First-principles data

Q: What does DFT-r2SCAN give for Sn2SiGeO8 (Pm)?
A: The calculated bandgap is 1.9 eV.

Q: What does PBE+D3 give for antimony incorporated on the germanium sublattice (Sb_Ge) (next to 1 Ge and 3 Si) in Ge3Si3C2 (P3m1) (substituted fraction x = 1/12)?
A: The mean density of states in a window of roughly ±0.4 eV centred on E_F is 0.172 states/eV per atom.

Q: What does DFT-r2SCAN give for a sheet of Sn2ScBiSb2Te8 (remark: doubtful)?
A: The ionisation energy is 5.3 eV.

Task: estimate the PBE+D3(BJ) result for a neutral Ga vacancy in CsGaS2-mC16 (C2/c) (32-atom cell) (remark: doubtful).
Answer: total spin moment m_s of the cell 0.000 Bohr magnetons and highest spin moment of any atom 0.000 Bohr magnetons